Simulation summary

InAl3P2Sb2 in #8 by DFT-PBE → calculated density 3.921 g cm⁻³, mean nearest-neighbour distance 2.491 Å, length of lattice vector a 13.98 Å, b lattice parameter 4.224 Å, c-axis length 7.296 Å, angle between the a and c axes of the conventional cell 99.73 degrees
GaAlB2P4 in #111 by DFT-PBEsol → calculated density 3.226 g cm⁻³, mean nearest-neighbour distance 2.106 Å, length of lattice vector a 4.905 Å, c-axis length 5.182 Å, average distance between Ga and its 4 nearest neighbours 2.305 Å, average distance between B and its 4 nearest neighbours 2.041 Å
PbGeF4 in P21 by rVV10 → calculated density 6.283 g cm⁻³, mean nearest-neighbour distance 2.113 Å, length of lattice vector a 5.906 Å, b lattice parameter 4.096 Å, c-axis length 7.776 Å, angle between the a and c axes of the conventional cell 91.05 degrees
Al2GaAs3 in #44 by DFT-PBE → calculated density 4.091 g cm⁻³, mean nearest-neighbour distance 2.481 Å, length of lattice vector a 4.057 Å, b lattice parameter 12.17 Å, c-axis length 5.731 Å, average distance between As and its 4 nearest neighbours 2.483 Å